CaAlF6 (space group Fm-3m); HSE06 hybrid DFT; density of states within about 0.2 eV of the Fermi energy 1.219 states/eV per atom
Ca1 P1 Pt1 (space group P-6m2); HSE12s; calculated band-gap energy 0.0 eV